Computed values

| formula | symmetry | functional | remark | bulk modulus [GPa] |
|---|---|---|---|---|
| cubic SnSe₂ | Pa3̄, cubic | PET-OMat-S (machine-learned potential) | doubtful: the cell is unstable against strain in DFT | 55 |
| TaRu3 | Pm-3m | DFT-PBE | - | 288 |